First-principles data

PBEsol run on AgPt2Y5 [I4/mcm, #140], neutral Y-on-Ag antisite defect (Y_Ag), 32-atom cell (remark: doubtful: it relaxed to a cell whose proportions differ from the given one's by over 8%) finished: density of states within about 0.4 eV of the Fermi level = 1.047 states/eV per atom
PBEsol run on Yb2CdS4 [I41/amd], neutral Cd-on-S antisite, 28-atom cell, from the pure elements (remark: doubtful: a label or description may not fit the structure that was computed) finished: defect formation energy = 1.07 eV
PBEsol run on LaIrCoP2 [I-4m2] finished: energy of formation = -1.02 eV/atom
PBEsol run on NiRu4Y5 [P4/mmm, #123], (1 1 0) surface, 7.1 Å film finished: surface energy = 1.72 J/m2
r2SCAN run on C15 Cr2Nb [Fd-3m, #227], Zr-for-Cr substitution (Zr_Cr), 1 in 16 finished: lattice constant a = 6.987 Å, mean distance from the doped site to its 6 nearest neighbours = 2.605 Å, change in volume per atom = 3.210 %
r2SCAN run on AlNb14Ti [P4/mmm, #123] finished: lattice constant a = 6.601 Å, lattice constant c = 6.552 Å
HSE06 run on ordered BaAg2Sn0.5Ge1.5 [P-4m2, #115], neutral native Ge interstitial (Ge_i), 30-atom cell finished: density of states within about 0.4 eV of the Fermi level = 0.339 states/eV per atom
r2SCAN+D3(BJ) run on Pt2VSSe5 [Cm, #8], 2D slab, 2 layers finished: mean distance to the nearest neighbour = 2.431 Å, height between the outermost atoms = 8.886 Å, mean spacing of the layers = 5.762 Å
PBEsol run on Sn5Ni5Zr4Sc [R3m, #160], neutral vacancy on the Sn sublattice (V_Sn) (site 3 of 5), 45-atom cell, from the pure elements finished: defect formation energy = 4.87 eV
HSEsol run on MgCd2Cl6 [C2/m], sheet, 3 layers finished: electron affinity = 3.68 eV
PBEsol run on Ni3MnCa2As4 [C222, #21], Bi-for-As substitution (Bi_As) (site 1 of 3), 1 in 12 finished: substitution energy = 1.70 eV
PBEsol run on BiLaCa2O6 [R-3, #148] finished: bulk modulus = 111 GPa